Simulation summary

CrMgRbBr6 [No. 149] | PET-OMat-S (machine-learned potential) | volume: 35 Å³/atom